First-principles data

crystal & symmetry & case & functional & volume [Å³ per atom] \\
\hline
Rb$_2$SnF$_6$ & P$\bar{3}$m1 & - & PET-MAD-S 1.6 (machine-learned potential) & 16.8 \\
GeSi$_7$ & Pm & - & LAK & 20.8 \\
In$_2$AlGaAs$_4$ & Pm & +2.25% isotropic strain within the (010) plane & PBEsol+D3 & 26.1 \\
BZrN2Cl & I-4m2 & - & DFT-LDA & 13.2 \\